DFT results

Crystal, Functional, Remark, Result
MgS(100) [Fm-3m]/Zr3GeO8(001) [I-42m] heterojunction, r2SCAN+rVV10 with HSE06 band edges, -, VBM of MgS relative to Zr3GeO8 2.27 eV; CBM of MgS relative to Zr3GeO8 0.394 eV
KF(100) [Fm-3m]/BiGaO3(001) [Pcca] heterojunction, r2SCAN+rVV10 with HSE06 band edges, -, VBM of KF relative to BiGaO3 -2.25 eV; CBM of KF relative to BiGaO3 3.21 eV
"ZnO(10-10) [P63mc]/Se(10-10) [P3121] heterojunction, lattice match 2", r2SCAN+rVV10 with HSE06 band edges, -, VBM of ZnO relative to Se -1.27 eV; CBM of ZnO relative to Se -0.326 eV
AlGaN2(110) [Pmc21] [wurtzite (10-10)]/RbNdO2(0001) [R-3m] heterojunction, r2SCAN+rVV10 with HSE06 band edges, 4f levels left out, VBM of AlGaN2 relative to RbNdO2 -2.78 eV; CBM of AlGaN2 relative to RbNdO2 -3.18 eV
P63mc BeO(10-10) on C2/c CaAl4O7(100), r2SCAN+rVV10 with HSE06 band edges, -, VBM of BeO relative to CaAl4O7 0.0712 eV; CBM of BeO relative to CaAl4O7 3.79 eV
MgSc2S4(100) [Fd-3m]/SiO2(001) [P41212] heterojunction, r2SCAN+rVV10 with HSE06 band edges, -, VBM of MgSc2S4 relative to SiO2 2.70 eV; CBM of MgSc2S4 relative to SiO2 -2.25 eV
YOF(0001) [R-3m]/NaInS2(10-11) [R-3m] heterojunction, r2SCAN+rVV10 with HSE06 band edges, -, VBM of YOF relative to NaInS2 -1.44 eV; CBM of YOF relative to NaInS2 2.41 eV
NaF(100) [Fm-3m]/BaZrN2(001) [P4/nmm] heterojunction, r2SCAN+rVV10 with HSE06 band edges, -, VBM of NaF relative to BaZrN2 -5.79 eV; CBM of NaF relative to BaZrN2 1.06 eV
MgO(100) [Fm-3m]/Ca4Al6O13(100) [I-43m] heterojunction, r2SCAN+rVV10 with HSE06 band edges, -, VBM of MgO relative to Ca4Al6O13 0.685 eV; CBM of MgO relative to Ca4Al6O13 1.78 eV
AlAs(110) [F-43m]/CsPbBr3(010) [Pnma] heterojunction, r2SCAN+rVV10 with HSE06 band edges, -, VBM of AlAs relative to CsPbBr3 0.455 eV; CBM of AlAs relative to CsPbBr3 0.767 eV
Pca21 ZrO2(100) on Fm-3m KCl(100), r2SCAN+rVV10 with HSE06 band edges, -, VBM of ZrO2 relative to KCl -0.0696 eV; CBM of ZrO2 relative to KCl -1.16 eV
InPO4(011) [Cmcm]/GeAsSe(001) [Pnna] heterojunction, r2SCAN+rVV10 with HSE06 band edges, -, VBM of InPO4 relative to GeAsSe -2.62 eV; CBM of InPO4 relative to GeAsSe -0.367 eV